| Crystal | Symmetry | System | Theory | Remark | Result |
|---|---|---|---|---|---|
| gaseous Mo(CO)(CNMe)⁺ | - | sextet, cation of: carbonyl(methyl isocyanide)molybdenum | ωB97X-D3(BJ) | - | Hirshfeld atomic charge of Mo 0.53 e; Hirshfeld charge of the carbonyl ligand 0.16 e; Hirshfeld charge on the methyl isocyanide ligand 0.31 e; unpaired spin population on molybdenum from Hirshfeld analysis 4.58; spin population (Hirshfeld) of coordinated CO 0.25; Hirshfeld spin population on the methyl isocyanide ligand 0.17 |
| gas-phase dissociation Zr(OEt)2 → Zr(OEt) + OEt | - | - | r2SCAN-D4//ωB97X-D3(BJ) | not checked against measurements; a ground state's spin is unsure; a structure keeps a stray imaginary mode | bond dissociation energy at 0 K 4.85 eV |
| monoclinic ScAl$_7$N$_8$ | Cm | Hf-for-Al substitution (HfAl), an ordered alloy, on the 2a site with 4 N neighbours at a mean 1.91 Å, in the growth that favours it most, with chemical potentials relative to the elements of -3.52 eV for Hf and -2.23 eV for Al | r2SCAN with HSE06 band edges | the host itself is unstable; the chemical potentials are unsure; not checked against measurements | energy of formation for net charge +1 with the electron chemical potential at the VBM -1.34 eV; energy of formation for net charge -1 with the electron chemical potential at the VBM 8.40 eV; energy of formation for net charge -2 with the electron chemical potential at the VBM 14.24 eV; E$_{form}$ (E$_F$ at midgap) 1.33 eV |
| Mg–Au pair (neutral atoms, isolated) | - | lowest electronic state found, spin-unrestricted | scalar-relativistic Hartree-Fock | unlike r2SCAN's | excess of α over β electrons at an interatomic distance of 0.25 Å 3; excess of α over β electrons at an interatomic distance of 0.4 Å 3 |
| bare Ru(0001) surface | - | full inhibitor layer of diethyl disulfide (bound by Et2S2 → 2 C2H5S*), 1.57 nm² cell, 2.5 molecules per nm² | RPBE//r2SCAN+rVV10 | r2SCAN+rVV10 missed its lab check on layers' densities and losses | average energy change of the reaction per molecule -2.49 eV; reaction energy of putting back the most weakly held molecule -1.51 eV |
| gas-phase dissociative ionization e⁻ + GaMe(O2CH) → GaMe⁺ + O2CH + 2 e⁻ | - | - | PBE0-D3(BJ)//ωB97X-D3(BJ) | not checked against measurements | thermochemical onset at 0 K 10.81 eV |
| H-covered Cu(111) at a coverage of 9.1 H atoms/nm², starting from the clean surface | - | 0.66 nm² cell | r2SCAN+rVV10 | - | mean Bader charge (added H bonded to 3 Cu, in an hcp hollow) -0.29 e; mean H-Cu bond length (added H bonded to 3 Cu, in an hcp hollow) 1.721 Å |
| HF-induced splitting of Si(OSiH$_3$)$_2$(OCH$_3$)-OSiH$_3$ (SiO$_2$ model cluster) at its Si–O bond with H$_3$O⁺ as co-reactant under aqueous conditions | - | 3 further explicit waters, etchant at 1 mol/L, its parts already together, associative path | PBE0-D3(BJ)/SMD//B3LYP-D4 | this method missed its lab check | free energy of activation ΔG$_{act}$ (25 °C, max. rise from reactants or any prior minimum) 70.2 kJ/mol; log10(k$_{Eyring}$/s⁻¹) per bond at 25 °C with 1 mol/L pre-associated etchant 0.5 |